{"formula": "the reaction BH2OC(CH3)(CHC(CH3)(O))* → BHOC(CH3)(CHC(CH3)(O))* + H* on Ir(100)", "xc": "harmonic transition-state theory on RPBE//rev-vdW-DF2", "remark": "no saddle was found on the path", "log10 of the reverse rate constant in s⁻¹ at 300 °C, per site at unit coverages": 8.4, "base-10 logarithm of the reactive sticking coefficient at 300 °C": -2.5}
{"formula": "bimolecular surface reaction of Al(CH3)3I and MoO2I adsorbates to Al(CH3)2I and MoO2(CH3)I adsorbates on the (111) face of molybdenum", "xc": "harmonic transition-state theory on rev-vdW-DF2", "remark": "this method missed its lab check on barriers; the path may rise further; only an estimate, as no saddle converged", "log10 of the reverse rate constant in s⁻¹ at 300 °C, per site at unit coverages": -8.2}
{"formula": "splitting of Al(CH3)F2* into co-products AlF2* and CH3* on the (111) face of platinum", "xc": "harmonic transition-state theory on RPBE//rev-vdW-DF2", "log10 of the reverse rate constant in s⁻¹ at 300 °C, per site at unit coverages": 8.1, "base-10 logarithm of the reactive sticking coefficient at 300 °C": 0.0}
{"formula": "splitting of surface-bound MoBr2 into adsorbed MoBr and one bromine adatom on the silicon-terminated (112) face of tetragonal MoSi2 precovered with 12.1 oxygen atoms per square nanometer", "case": "cell cross-section 1.24 nm^2", "xc": "harmonic transition-state theory on RPBE//rev-vdW-DF2", "remark": "the surface itself rearranges; the layer rearranges into a higher form than its reference, and a lower one may exist; the layer has a lower arrangement that the search missed; the saddle has no imaginary mode on a rigid slab; may include a further rebuilding of the surface", "log10 of the reverse rate constant in s⁻¹ at 300 °C, per site at unit coverages": -2.2}
{"formula": "the reaction Si3H8* → SiH3SiHSiH3* + H* on Si-terminated TaSi2(10-12) precovered with 3.9 N(CH3)2 per nm²", "case": "1.53 nm² cell", "xc": "harmonic transition-state theory on r2SCAN+rVV10//rev-vdW-DF2", "remark": "the same calculation in rev-vdW-DF2 missed its lab check on clean surfaces' barriers; the surface itself rearranges; the layer rearranges into a higher form than its reference, and a lower one may exist; an adsorbed state may be short-lived; the saddle has no imaginary mode on a rigid slab; the saddle is mainly another motion than the bond's breaking", "log10 of the reverse rate constant in s⁻¹ at 300 °C, per site at unit coverages": -1.8}
{"formula": "reaction Ru(cyclo[CCHCHCHCH])* → Ru* + cyclo[CCHCHCHCH]* on Ru/Si-terminated CsCl-type RuSi(110) precovered with 14.4 Si per nm²", "case": "cell cross-section 0.97 nm^2", "xc": "harmonic transition-state theory on r2SCAN+rVV10//rev-vdW-DF2", "remark": "the same calculation in rev-vdW-DF2 missed its lab check on clean surfaces' barriers; the surface itself rearranges; the layer rearranges into a higher form than its reference, and a lower one may exist; only an estimate, as no saddle converged", "log10 of the reverse rate constant in s⁻¹ at 300 °C, per site at unit coverages": -5.5}
{"formula": "reaction Rh(EtCp)(chd)* + O* → Rh(cyclo[C(CHCH3)CHCHCHCH])(chd)* + OH* on Rh(111)", "case": "chd: 1,3-cyclohexadiene", "xc": "harmonic transition-state theory on r2SCAN+rVV10//rev-vdW-DF2", "remark": "the same calculation in rev-vdW-DF2 missed its lab check on barriers; an adsorbate's ring lies on the surface, and has nearly left its metal; the slab's lower magnetic state isn't used", "log10 of the reverse rate constant in s⁻¹ at 300 °C, per site at unit coverages": -13.5}
{"formula": "the reaction Si3H8* → SiH3SiH2SiH2* + H* on Co/Si-terminated CoSi(100) precovered with 8.5 Cl per nm²", "case": "1.17 nm² cell", "xc": "harmonic transition-state theory on r2SCAN+rVV10//rev-vdW-DF2", "remark": "the same calculation in rev-vdW-DF2 missed its lab check on clean surfaces' barriers; the surface itself rearranges; the layer rearranges into a higher form than its reference, and a lower one may exist; the slab's lower magnetic state isn't used", "log10 of the reverse rate constant in s⁻¹ at 300 °C, per site at unit coverages": 10.9, "base-10 logarithm of the reaction probability per incident gas molecule at 300 °C, if not blocked by the layer": -9.2}
{"formula": "splitting of W(C6H6)2* into co-products W(C6H6)* and C6H6* on the (110) face of tungsten", "xc": "harmonic transition-state theory on RPBE//rev-vdW-DF2", "remark": "an adsorbate's ring lies on the surface, and has nearly left its metal; the path may rise further; only an estimate, as no saddle converged", "log10 of the reverse rate constant in s⁻¹ at 300 °C, per site at unit coverages": -23.7}
{"formula": "NiCl2* → NiCl* + Cl* on Ni-precovered Ni/Si-terminated NiSi(111) (7.8 Ni/nm²)", "case": "cell cross-section 1.16 nm^2", "xc": "harmonic transition-state theory on r2SCAN+rVV10//rev-vdW-DF2", "remark": "the same calculation in rev-vdW-DF2 missed its lab check on clean surfaces' barriers; the barrier may be too high, as the path starts above the reactants' lowest state; the saddle has no imaginary mode on a rigid slab", "log10 of the reverse rate constant in s⁻¹ at 300 °C, per site at unit coverages": 8.0, "base-10 logarithm of the reactive sticking coefficient at 300 °C": 0.0}
{"formula": "the reaction SiI3N(CH3)2* → SiI2N(CH3)2* + I* on Si-terminated Mo5Si3(110)", "xc": "harmonic transition-state theory on RPBE//rev-vdW-DF2", "remark": "no saddle was found on the path", "log10 of the reverse rate constant in s⁻¹ at 300 °C, per site at unit coverages": 4.2, "base-10 logarithm of the reactive sticking coefficient at 300 °C": -8.1}
{"formula": "surface reaction CH3CHCH2* → CH2CHCH2* + H* over θ-CuAl2(101) (Al/Cu termination)", "xc": "harmonic transition-state theory on r2SCAN+rVV10//rev-vdW-DF2", "remark": "the same calculation in rev-vdW-DF2 missed its lab check on barriers; the surface itself rearranges", "log10 of the reverse rate constant in s⁻¹ at 300 °C, per site at unit coverages": 6.5}
{"formula": "reaction Ta(NH3)Cp(CO)2* → TaCp(CO)2* + NH3* on N-terminated ε-TaN(10-11)", "xc": "harmonic transition-state theory on r2SCAN+rVV10//rev-vdW-DF2", "remark": "the same calculation in rev-vdW-DF2 missed its lab check on barriers; a pose with a barely broken bond is lower; further bonds break past the saddle", "log10 of the reverse rate constant in s⁻¹ at 300 °C, per site at unit coverages": 0.7}
{"formula": "SiCl4(a) → SiCl3(a) + Cl(a) on Si-terminated Mo3Si(110) predosed to a coverage of 8.9 C atoms/nm²", "case": "cell cross-section 1.35 nm^2", "xc": "harmonic transition-state theory on rev-vdW-DF2", "remark": "this method missed its lab check on clean surfaces' barriers; the surface itself rearranges; an adsorbed state may be short-lived; may include a further rebuilding of the surface; a lower path may have been missed", "log10 of the reverse rate constant in s⁻¹ at 300 °C, per site at unit coverages": -2.7}
{"formula": "reaction Ni(CH3CH(CH3)NCHCHNC(CH3)CH3)(iPr-dad)* → Ni(iPr-dad)* + CH3CH(CH3)NCHCHNC(CH3)CH3* on Al-terminated Ni2Al3(10-11)", "case": "iPr-dad: 1,4-diisopropyl-1,4-diazabutadiene", "xc": "harmonic transition-state theory on optB88-vdW//rev-vdW-DF2", "remark": "the same calculation in rev-vdW-DF2 missed its lab check on barriers; no saddle, as the path falls straight to the products; a reactant or product has no intact minimum", "log10 of the reverse rate constant in s⁻¹ at 300 °C, per site at unit coverages": 3.0}
{"formula": "Al(CH3)3Cl* → Al(CH3)3* + Cl* on Ru(0001)", "xc": "harmonic transition-state theory on RPBE//rev-vdW-DF2", "remark": "only an estimate, as no saddle converged", "log10 of the reverse rate constant in s⁻¹ at 300 °C, per site at unit coverages": 12.7}